Calculations on orthorhombic ordered Hf1.5Ti1.5In (C222) with r2SCAN+D3(BJ)-ATM yield a Ti3In–Hf3In mixing energy (I4/mmm endmembers as reference) of 24.01 meV atom⁻¹.